Crystal  Symmetry  Case  Theory  Remark  Result
Pt₇ZnSi₂  I4/mmm, No. 139  Ni-for-Pt substitution (11-fold site), 1 out of 21  DFT-r2SCAN  -  lattice parameter a 3.948 Å; lattice parameter c 19.33 Å; avg. dopant–NN distance (2 neighbors) 2.336 Å; per-atom volume change ΔV/V_0 -0.954 %
Ru₃CoAl₄  P4/mmm, No. 123  Pt-for-Co substitution, 1 out of 4  DFT-r2SCAN  -  energy of substitution -1.50 eV
Ti₂Sn  I4/mmm, No. 139  (001)-oriented surface, 13.5 Å thick  DFT-HSE06  doubtful: it includes the strain energy of another functional's geometry  surface formation energy 2.74 J/m²
Mg₂HgZnS₄  I4̄2m, No. 121  (100)-oriented surface, 5.7 Å thick  WC  -  ionization potential 5.63 eV
La₂GaAl₅  Amm2, No. 38  (010)-oriented surface, 6.6 Å thick  DFT-r2SCAN  -  D(E) averaged from about 0.2 eV below to about 0.2 eV above E_F 0.774 states/eV per atom
Sc3RhAl3Sn2  P-62m  (10-10) surface, 6.0 Å film  DFT-HSE06  -  D(E) averaged from about 0.2 eV below to about 0.2 eV above E_F 0.441 states/eV per atom
Cu₂I₃  Cc, No. 9  (010)-oriented surface, 18.4 Å thick  r2SCAN+SOC  -  D(E) averaged from about 0.2 eV below to about 0.2 eV above E_F 0.825 states/eV per atom
SiSe₂  P2₁/c, No. 14  Bi-for-Se substitution (site 2 of 4), 1 out of 16  TASK  -  M_tot per cell 1 μ_B; largest on-site spin moment 0.335 μ_B